- Al3In2RhY3(10-10) surface in P-62m, 18.5 Å slab: DFT-r2SCAN surface energy γ 1.23 J/m²